First-principles data

Task: estimate the GGA-PBEsol result for ScAgSe2 (100) (P212121) (film 4.0 angstroms in thickness).
Answer: calculated band-gap energy 1.74 eV

Task: estimate the HSE result for the (010) surface of RuPtO4 (P21/c) (6.7 Å film).
Answer: calculated band-gap energy 0.00 eV

Task: estimate the HSE result for ordered Mn2Ga0.5Al0.5 (100) (Cmmm) (film 3.9 angstroms in thickness).
Answer: calculated band-gap energy 0.00 eV

Q: What does HSE12+SOC give for BaSiF6 (110) (Fm-3m) (film 15.1 angstroms in thickness)?
A: The calculated band-gap energy is 7.54 eV.